compound & symmetry & system & functional & remark & result \\
\hline
hexagonal BaPdO$_{3}$ & P6$_{3}$cm, no. 185 & - & DFT (r2SCAN) & without LO-TO splitting & highest phonon wavenumber at q = 0 (without LO–TO splitting) 602 cm-1 \\
cubic MgHf$_{3}$N$_{4}$ & Pm$\bar{3}$m, no. 221 & - & DFT (r2SCAN) & - & pressure dependence ∂ν$_{i}$/∂P of the highest-frequency vibration 3.4 cm-1/GPa; mode Grüneisen parameter γ(ω$_{max}$) 1.59; minimum mode Grüneisen parameter γ$_{min}$ (ω ≥ 50 cm-1) 1.36; elastic bulk modulus 258 GPa \\
InRuO4 & P2/c & at 300 K & DFT (r2SCAN) & - & lattice contribution to the thermal conductivity along a within one grain of size 100 nm 7.6 W/mK; lattice contribution to the thermal conductivity along b within one grain of size 100 nm 6.5 W/mK; c-axis lattice thermal conductivity of a single 100 nm grain 9.7 W/mK \\
Na3SmBr6 & R-3 & holes & r2SCAN + SOC & - & max. power factor/τ (T = 300 K) 8.6 ×10¹⁰ W/(m K² s); max. power factor/τ (T = 600 K) 11 ×10¹⁰ W/(m K² s); max. power factor/τ (T = 900 K) 12 ×10¹⁰ W/(m K² s) \\
rhombohedral CuCoO$_{3}$ & R$\bar{3}$, no. 148 & absolute temperature 600 K & r2SCAN+U & - & phonon thermal conductivity 15 W/mK; κ$_{lat}$ without phonon-isotope scattering 15 W/mK; lattice contribution to the thermal conductivity with 100 nm grains 9.6 W/mK; phonon thermal diffusivity 3.6 mm²/s; constant-volume heat capacity 4.20 MJ/(m³ K); anharmonic linewidth/frequency (heat-capacity-weighted, %) 1.3 \\
Na3MoO3F3 & R3 & - & DFT (r2SCAN) & - & E_above_hull 0.0 meV atom⁻¹; cohesion energy 4.64 eV/atom; calculated density 3.42 g/cm³ \\
tetragonal Si$_{3}$C & P$\bar{4}$m2, no. 115 & absolute temperature 300 K & DFT (r2SCAN) & metallic, and in good metals electrons carry most of the heat; the lattice part leaves out scattering by electrons, so may be too high & κ$_{L}$ along a 92 W/mK; lattice thermal conductivity along the b axis 92 W/mK; c-axis lattice thermal conductivity 83 W/mK \\
D011 nickel trialuminide & - & - & DFT (r2SCAN) & - & energy below which phonons contribute half of the electrical resistivity at 77 K 19 meV \\
monoclinic BaBOF$_{3}$ & P2$_{1}$/c, no. 14 & - & DFT (r2SCAN) & without LO-TO splitting & highest phonon wavenumber at q = 0 (without LO–TO splitting) 1236 cm-1 \\
orthorhombic CsPd$_{2}$F$_{5}$ & Imma, no. 74 & - & DFT (r2SCAN) & - & c$_{v}$ at 298 K 0.398 kJ/(kg K) \\
orthorhombic ZrGa$_{2}$ & Cmmm, no. 65 & - & DFT (r2SCAN) & - & Drude plasma frequency 4.2 eV; root-mean-square Fermi velocity 0.63 ×10⁶ m/s; logarithmic moment ω$_{ln}$ of the Eliashberg function 17 meV; α²F(ω)/ω-weighted RMS phonon energy 19 meV; electron-phonon coupling constant λ times mean square phonon energy 110 meV²; phonon energy at 50% of the integrated e-ph coupling strength λ 17 meV \\
Pb5ZrTi4O15 & Cmm2 & electrons & r2SCAN + SOC & - & max. power factor/τ (T = 300 K) 11 ×10¹⁰ W/(m K² s); max. power factor/τ (T = 600 K) 17 ×10¹⁰ W/(m K² s); max. power factor/τ (T = 900 K) 21 ×10¹⁰ W/(m K² s) \\
beta-Ti$_{2}$Se & - & absolute temperature 300 K & DFT (r2SCAN) & - & 50% quantile of the κ$_{L}$-weighted phonon frequency distribution for a 100 nm grain size 93 cm-1; 90% quantile of the κ$_{L}$-weighted phonon frequency distribution for a 100 nm grain size 174 cm-1 \\
Ba3B6O11(OH)2 & Pc & - & DFT (r2SCAN) & - & Fröhlich polaron constant α of conduction electrons 4.05; electron polaron binding energy 216 meV; polaronic electron mass 2.2 mₑ; hole polaron coupling constant (Froehlich alpha) 9.53; effective LO phonon energy ħω_LO 50 meV \\
monoclinic Na$_{2}$WTe$_{4}$O$_{12}$ & C2/c, no. 15 & absolute temperature 300 K & DFT (r2SCAN) & - & 50% quantile of the κ$_{L}$-weighted phonon frequency distribution for a 100 nm grain size 43 cm-1; 90% quantile of the κ$_{L}$-weighted phonon frequency distribution for a 100 nm grain size 295 cm-1 \\
monoclinic Lu$_{2}$WO$_{6}$ & P2/c, no. 13 & - & DFT (r2SCAN) & - & vib. free energy (50 K) 67 meV atom⁻¹; vib. free energy (100 K) 65 meV atom⁻¹; vib. free energy (200 K) 55 meV atom⁻¹; vib. free energy (298 K) 38 meV atom⁻¹; vib. free energy (600 K) -50 meV atom⁻¹; vib. free energy (1000 K) -223 meV atom⁻¹ \\